Computed values

- the reaction SiH3OCH(CH3)2* → SiH2OCH(CH3)2* + H* on Si-terminated C54-TiSi2(111): rev-vdW-DF2 Si-H distance in the transition state (breaking bond) 2.64 Å, magnitude of the transition state's imaginary frequency (rigid slab) 54 cm-1, net Bader charge on the adsorbate in the transition state -0.57 e, zero-point correction to the forward barrier -0.04 eV
- grain-boundary F in bcc Mo, S3 (112)[11̄0] symmetric tilt boundary, energetically preferred site, 0.73 nm² of boundary area per solute atom: r²SCAN shortest F-Mo distance from the solute 2.09 Å, Bader charge of the F solute -0.83 e, Voronoi volume of the F solute 10.9 Å³
- a-Si₃N₄ slab terminated by NH₂ (4.3 nm⁻²) and NH (4.3 nm⁻²), reaction [C2F3O2]* + HfCp(NMe2)3 → NMe2* + [C2F3O2]Hf(C5H5)(NMe2)2 (HfCp(NMe2)3 = (cyclopentadienyl)tris(dimethylamido)hafnium) at a full inhibitor layer of CF3COOH (bound by CF3COOH + NH2* → C2O2F3* + NH3; 3.4 per nm²), less one molecule per cell,, cell footprint 1.16 nm²: HSE06-D3(BJ)//r2SCAN+rVV10 (remark: not checked against measurements; its edge-sharing tetrahedra may be unusually reactive; one patch of a glass that a learned potential made; the slab has a lower form) reaction energy (from the separated reactants to the adsorbed products) -1.44 eV, reaction energy (from the separated reactants to the separated products) -0.64 eV
- methylated a-SiO₂ slab modeling SiOCH, bearing 2.8 Si-CH₃ groups and 1.4 OH groups per nm², reaction O-H* + Ru(tmm)(CO)3 → O-Ru(CO)3(tmm·H)* (Ru(tmm)(CO)3 = tricarbonyl(trimethylenemethane)ruthenium) at a full inhibitor layer of butyltrihydroxysilane (bound by Si(nBu)(OH)3 → SiC4H11O3* + H*; 2.8 per nm²), cell footprint 1.45 nm²: optB88-vdW//r2SCAN+rVV10 (remark: not checked against measurements; from a constrained structure, not a true saddle; one patch of a glass that a learned potential made; the slab may have a lower form; the true top may be higher) transition-state energy (relative to the separated reactants) 1.38 eV, activation barrier (from the adsorbed state) 2.20 eV, shift of the transition-state energy by the inhibitor (inhibited less uninhibited surface, each at its best site) 1.15 eV
- intermediate in the aqueous oxidation of the Si-Si bond of Si(SiH3)2(OH)-SiH3 (a cluster model of silicon) by H2O2 with HCl, 3 further explicit waters, etchant at 1 mol/L, its parts already together, multistep oxidation; at this point: adduct: ωB97M-V/SMD//B3LYP-D4 Si-Si Wiberg bond order (bond to the leaving group) 0.83, intrinsic atomic orbital charge on the central Si 0.65 e, intrinsic atomic orbital charge on the leaving Si 0.28 e
- the reaction cyclo[CH(SiCl3)CHCHCHCH]* → cyclo[CH(SiCl2)CHCHCHCH]* + Cl* on Ru/Si-terminated CsCl-type RuSi(110): rev-vdW-DF2 (remark: DFT didn't follow the whole path) Cl-Si distance in the transition state (breaking bond) 2.23 Å, magnitude of the transition state's imaginary frequency (rigid slab) 115 cm-1, net Bader charge on the adsorbate in the transition state -0.36 e, zero-point correction to the forward barrier -0.10 eV
- O-terminated TiN(111) with 1 ML O on the sites of the next N layer and H on 1/3 of the O atoms, reaction O-H* + Mo(cht)(CO)3 → O-Mo(CO)3(cht·H)* (Mo(cht)(CO)3 = tricarbonyl(cycloheptatriene)molybdenum), cell footprint 0.93 nm²: optB88-vdW//r2SCAN+rVV10 (remark: r2SCAN+rVV10 missed its lab check on barriers; a higher saddle may lie on the way; a lower path may exist; crowded by its periodic images) activation barrier (from the adsorbed state) 1.36 eV, transition-state energy (relative to the separated reactants) 0.30 eV
- hydrogen-terminated silicon (100)-(2×1) with singly capped dimer atoms, modified by adding 2.5 × 10¹⁴ cm⁻² of HCl, recoil ejection of Cl from the surface, individual trajectory of chlorine recoiling perpendicularly outward from the very top of the slab, initial kinetic energy 4.792 eV, 1 Cl–Si bond to the surface, 0 K, 1.18 nm² cell: r2SCAN molecular dynamics force pulling the Cl back (at 10.2 fs) 1.92 eV/Å, force pulling the Cl back (at 22.09 fs) 2.48 eV/Å, force pulling the Cl back (at 35.26 fs) 2.61 eV/Å, force pulling the Cl back (at 57.26 fs) 2.69 eV/Å, force pulling the Cl back (at 118.86 fs) 1.75 eV/Å, force pulling the Cl back (at 190.52 fs) 2.09 eV/Å
- C2/m β-Ga₂O₃ with 4.17% Ge-for-Ga substitution (1.6×10²¹ dopants per cm³), charge-neutral periodic doping, site bonded to 4 oxygen atoms, cell fixed to the undoped r2SCAN lattice, dopant site symmetry m, no spin-orbit interaction: LAK on r2SCAN geometries (remark: the same calculation in HSE06 missed its lab check; another form is close in energy, and other methods may prefer it) rise of the absorption edge (undoped host with as many electrons in rigid bands) 1.350 eV, optical effective mass (undoped host with as many electrons in rigid bands) 0.483 m_e, unscreened plasma energy (undoped host with as many electrons in rigid bands) 2.13 eV
- 4H-silicon carbide in P6₃mc, #186, migration of the chlorine interstitial, path: the lowest for long-range travel within one plane, charge -1: r²SCAN (remark: a rival form or path lies close; not checked against measurements) lowest principal value of the saddle's elastic dipole less the ground state's orientation average (positive if it expands the crystal) -2.5 eV, middle principal value of the saddle's elastic dipole less the ground state's orientation average (positive if it expands the crystal) -1.6 eV, highest principal value of the saddle's elastic dipole less the ground state's orientation average (positive if it expands the crystal) 9.8 eV
- gas-phase dissociative ionization e⁻ + InMe2(NCO) → InMe2⁺ + NCO + 2 e⁻: r2SCAN-D4//ωB97X-D3(BJ) (remark: not checked against measurements) thermochemical threshold energy at 0 K 9.92 eV
- monoclinic P21/c ZrO₂ co-doped with Sc (6.25%) and Ta (6.25%) on the cation sublattice, cell and ions relaxed to zero stress, single Zr₂₈Sc₂Ta₂O₆₄ SQS cell: LDA (remark: not checked against measurements) mean optical permittivity 5.34
- melt-quenched amorphous InGaZnO₄ (quench rate 270 K/ps), O atom (bonded to 1 In and 2 Zn; to 1 In, 1 Ga and 2 Zn without the defect; 2.54 Å from the defect) at an O vacancy (charge 0; the missing O was bonded to 2 In, 1 Ga and 1 Zn; nearest metals Ga at 1.5 Å, Zn at 2.2 Å, In at 2.3 Å, In at 2.8 Å and Ga at 3.3 Å): HSE06 on r2SCAN geometries (remark: such values missed their lab check; a learned potential made the glass) quadrupole coupling C_Q of ¹⁷O -4.14 MHz
- gaseous PdCp(allyl), name: (allyl)(cyclopentadienyl)palladium: ωB97M-V without VV10//ωB97X-D3(BJ) (remark: not checked against measurements) mean static electronic polarizability 18.9 Å³
- the reaction RhCl(PF3)2* → Rh(PF3)2* + Cl* on Rh(111) precovered with 2.5 Cl per nm², 1.57 nm² cell: harmonic transition-state theory on rev-vdW-DF2 (remark: this method missed its lab check on clean surfaces' barriers; it may split as it lands; may be too fast, as any rise to the separated fragments isn't counted) log10 of the forward rate constant in s⁻¹ (200 °C) 11.8, log10 of the forward rate constant in s⁻¹ (300 °C) 11.9, log10 of the forward rate constant in s⁻¹ (400 °C) 12.1
- TiO₂ in its rutile form, (101) film strained 50% of the way to the lattice of IrO2, space group P21/c, the ideal rutile cell's axes: LDA (remark: not checked against measurements) lattice constant a 4.577 Å, lattice constant b 4.496 Å, lattice constant c 2.923 Å, volume per formula unit 30.07 Å³, largest deviation of a cell angle from 90° 0.2 degrees
- Hg₇Rb₂ in P3̄m1, #164, geometry optimized at the r²SCAN level: LAK mean Fermi velocity 6.79 ×10⁵ m/s
- AlH₂(Me-amd) adsorbed on the Al/Co-terminated (110) surface of CoAl, Me-amd: N,N'-dimethylacetamidinate: optB88-vdW//rev-vdW-DF2 (remark: the same calculation in rev-vdW-DF2 missed its lab check) adsorption energy (negative if bound) -3.58 eV, formation energy (against Al(s), CH4(g), NH3(g) and H2(g)) 0.26 eV
- gaseous AlH2(NEtMe), name: (ethylmethylamido)dihydridoaluminium: ωB97X-D3(BJ) zero-point energy 3.408 eV
- amorphous InGaZnO_x (In/Ga/Zn molar ratio 5/1/6), interstitial H (charge 0; as H on metal; nearest metals Zn at 1.8 Å, Zn at 1.8 Å, In at 2.1 Å, Zn at 2.9 Å and In at 3.5 Å): r²SCAN (remark: not checked against measurements; a learned potential made the glass; the structure isn't a minimum in HSE06; this form is never the stable one in HSE06) standard deviation of the whole ESR pattern from In, Ga and H hyperfine splittings 16.8 mT, standard deviation of the whole ESR pattern from In, Ga and H hyperfine splittings (without the nucleus that adds most) 12.4 mT, participation ratio of the spin (as a share of a cell of about 160 atoms) 0.065
- intermediate of the gas-phase ligand exchange ScCp2Cl + AlH3 → ScHCp2 + AlH2Cl, singlet spin state, old bonds retained alongside the new: PBE0-D3(BJ)//ωB97X-D3(BJ) (remark: not checked against measurements) enthalpy at 298 K relative to the separated reactants -162.3 kJ/mol
- reaction Ir(Me-amd)(CO)* → Ir(Me-amd)* + CO* on Ir(111), Me-amd: N,N'-dimethylacetamidinate: r2SCAN+rVV10//rev-vdW-DF2 (remark: the same calculation in rev-vdW-DF2 missed its lab check) activation barrier from the adsorbed reactant 0.67 eV
- non-crystalline HfO₂ with 6.7 surface OH groups per square nanometer, reaction [C6H6N]* + Ru(tmm)(CO)3 → [C6H6N]Ru(tmm)(CO)2* + CO (Ru(tmm)(CO)3 = tricarbonyl(trimethylenemethane)ruthenium) at a full inhibitor layer of aniline (bound by aniline + OH* → C6H6N* + H2O; 4.2 per nm²), at a gas pressure of 10 Pa, in a 1.19 nm² simulation cell: transition-state theory on rev-vdW-DF2//r2SCAN+rVV10 (remark: not checked against measurements; from a constrained structure, not a true saddle; one patch of a glass that a learned potential made; the final products' energy is unknown; with estimated vibrations) log10 of the net rate per site in s⁻¹, ignoring competing reactions (150 °C) -48.3, log10 of the net rate per site in s⁻¹, ignoring competing reactions (250 °C) -39.1, log10 of the net rate per site in s⁻¹, ignoring competing reactions (350 °C) -32.9
- reaction Ru(CH2CHCHCH2)(CO)3(g) + 1/3 (CH3)3CNH2(g) → Ru(s) + CH2CHCHCH2(g) + 5/6 CH3CCH(g) + 3/2 CO2(g) + 1/3 HCN(g): RPBE//rev-vdW-DF2 (remark: this method missed its lab check, putting depositions too far uphill) electronic reaction energy 1.41 eV, reaction free energy with each gas at 1 bar (200 °C) -0.34 eV, reaction free energy with each gas at 1 bar (300 °C) -0.68 eV, reaction free energy with each gas at 1 bar (400 °C) -1.01 eV
- In(CH3)3 adsorbate on the bare Cu(100) surface, coverage 0.99 per nm², reacted: split into InCH3 (on Cu) and 2 × CH3 (on Cu), 2 In-C bonds opened: r2SCAN+rVV10 nonlocal dispersion term of the adsorption energy -0.59 eV
- gaseous [SnH2]2: PBE0-D3(BJ) dipole moment 0.00 D, HOMO energy -6.34 eV, computed HOMO-LUMO gap 3.81 eV, zero-point energy 66.0 kJ/mol, standard entropy at 298 K 310 J/(mol K), harmonic wavenumber of the strongest infrared band 1248 cm-1
- TaN(100) (cubic, clean, distorted), C atom (in C3H9Si; bonded to 3 H and Si; one of 3 alike) of reacted SiHMe3 (split into C3H9Si (on N) and H (on Ta)), surface concentration Γ = 0.65 nm⁻²: r2SCAN on r2SCAN+rVV10 geometries (remark: the thin slab distorts; the surface is metastable, as it has a lower form; other products may be lower) Bader charge of C (ground state) -0.79 e, Bader charge of C (with the core hole, counting its charge) -1.45 e, adsorbate's gain of Bader electrons with the core hole (which overstates the charge transfer) 0.36, range of the initial-state C 1s shifts over the like atoms (highest less lowest) 0.16 eV
- hafnium diboride (HfB₂) in P6/mmm, #191, point defect Ru_Hf, chemical-potential range limited by precipitation of the pure elements or by vacancies forming spontaneously, without other compounds as competing phases: r²SCAN (remark: not checked against measurements; may not be converged with the cell's size) solution energy (Hf-rich, Ru from bulk Ru) 4.65 eV, solution energy (B-rich, Ru from bulk Ru) 1.44 eV
- Si at the [11̄0]-tilt Σ11 (113) symmetric grain boundary in fcc Al, replacing Al, 2.52 solute atoms per nm²: PBEsol + Landauer transport (remark: the same calculation in r2SCAN missed its lab check on pure metals' clean boundaries; may not be converged) specific resistance added to the clean boundary's 0.010 fΩ m², specific resistance 0.300 fΩ m², mean electron reflection probability 31.3 %, Landauer conductance per area 1.042 ×10¹⁵ S/m²
- amorphous Ga₂O₃ (a-Ga₂O₃), O atom (bonded to 3 Ga; 3.23 Å from the defect) at interstitial H (charge +1; as a hydroxyl; nearest metals Ga at 2.4 Å, Ga at 2.5 Å, Ga at 2.7 Å, Ga at 3.1 Å and Ga at 3.3 Å): r²SCAN (remark: such values missed their lab check; a learned potential made the glass; includes a lasting rearrangement of the glass) quadrupole coupling C_Q of ¹⁷O 5.82 MHz, field-gradient asymmetry η 0.20
- reactant complex of the gas-phase abstraction CuCl + H → Cu + HCl, S = 1/2: ωB97M-V//ωB97X-D3(BJ) (remark: not checked against measurements) enthalpy at 298 K relative to the separated reactants -123.3 kJ/mol
- amorphous InGaZnO_x (In/Ga/Zn molar ratio 1/1/4), nearest metal to an H on metal at an O vacancy holding one H (charge -1; with two electrons trapped on metals): LAK on r2SCAN geometries (remark: such values missed their lab check; a learned potential made the glass; most sites may ionize in a larger cell; some sites include a lasting rearrangement of the glass; most sites are probably less stable than at charge +1) size of the quadrupole coupling C_Q of ⁷¹Ga (highest of 4 sites where that is Ga) 24.1 MHz, scatter (1σ) of the size of the quadrupole coupling C_Q of ⁷¹Ga (over 4 sites where that is Ga) 5.6 MHz